Calculated properties

Cu3NbSe2S2 (Cmm2, No. 35), +1% (001) biaxial strain, out-of-plane dimension fixed / GLLB-SC / mean electron mass 1.09 m_e